DFT results

Crystal; System; Method; Remark; Ta 4f7/2 binding energy shift relative to the substrate peak [eV]
structurally distorted (100)-oriented cubic TaN with a bare surface; "surface Ta atom (bonded to 5 N, and to Cl of the adsorbate; 0.6 Å below the adsorbate-free surface's top heavy atom) beside reacted ClF3 (split into Cl (on Ta) and 3 × F (on Ta)), coverage 0.65 per nm²"; PBEsol ΔSCF on r2SCAN+rVV10 geometries; "its lab check passed, but had no case like this; the thin slab distorts; the surface is metastable, as it has a lower form; the slab is probably too thin, so it may be 0.4 eV off; other products may be lower"; 0.08